Within ωB97M-V/SMD//B3LYP-D4, H3PO4 attack on a Si(OH)3-OSiH3 cluster representing SiO2 with Si–O bond rupture in aqueous medium (6 additional explicit water molecules, 1 M etchant, associative mechanism) (remark: this method missed its lab check; a structure keeps a stray imaginary mode) is found to have a Gibbs free energy of the second intermediate (adduct) relative to the separated reactants at 25 °C of 61.2 kJ/mol.
the aqueous cleavage of the Si-N bond of SiF-NH at a corner of the cage Si4(NH)6, whose other corners bear H (a cluster model of silicon nitride) by water (helped by H3PO4) (3 further explicit waters, etchant at 1 mol/L, associative path) was studied in r2SCAN-D4/SMD//B3LYP-D4 (remark: this method missed its lab check), where its Gibbs free energy of the second intermediate (adduct) relative to the separated reactants at 25 °C equals -29.0 kJ/mol.
the Si-N bond-breaking reaction in wet etching of silicon nitride by aqueous HF plus H3O⁺ (cluster model Si(NHSiH3)2F-NHSiH3) (with 3 extra water molecules treated explicitly, 1 mol L⁻¹ preassembled etchant, via an associative pathway) was studied in ωB97M-V/C-PCM//B3LYP-D4 (remark: this method missed its lab check), where its Gibbs free energy of the second intermediate (adduct) relative to the separated reactants at 25 °C equals -27.9 kJ/mol.
HF attack on a Ga(OH)2(H2O)-PH2 cluster representing GaP with Ga–P bond rupture in aqueous medium (microsolvated with 1 extra explicit H₂O, c(etchant) = 1 mol L⁻¹, new group adds to the metal first) was studied in ωB97M-V/SMD//B3LYP-D4 (remark: this method missed its lab check; includes the metal's uptake of water; the metal may hold too few waters), where its relative free energy of the bond-intact second intermediate bearing a new non-aqua ligand on the metal (25 °C, sum of isolated reactants set to zero) equals -11.1 kJ/mol.